Calculated properties

Compound; System; Theory; Remark; Result
InGaZnO4 (amorphous, quench rate = 3 K/ps); "In atom (with a share of the trapped electrons; neighbours O at 2.12, 2.19, 2.20, 2.28 and 2.28 Å; nearest metal In at 2.96 Å; 2.07 Å from the defect) at an O vacancy holding one H (charge -1; as H on metal; the missing O was bonded to 3 In; nearest metals In at 1.6 Å, In at 2.1 Å, In at 2.2 Å, Ga at 2.9 Å and Ga at 3.5 Å)"; LAK on r2SCAN geometries; "such values missed their lab check, which had only other elements; a learned potential made the glass; metals trap two of the electrons, and in HSE06 such forms are almost never as stable as charge +1"; "C_Q(¹¹⁵In) 139 MHz; quadrupolar asymmetry parameter ηQ 0.19"
α-quartz SiO2(0001) with 9.7 geminal silanols per nm²; etch step (*O)2Si(OH)2 + HCl(g) → (*O)SiCl(OH)2 + *OH (HCl breaking the Si-O back bond), 1.44 nm² cell; HSE06-D3(BJ)//r2SCAN+rVV10; r2SCAN+rVV10 missed its lab check on barriers; "E(TS) − E(adsorbed state) 1.75 eV; saddle-point energy relative to the separated reactants 1.50 eV; reverse activation barrier, Ea,rev 0.50 eV; max_(i<j) (Ej − Ei) along the reaction path 1.75 eV"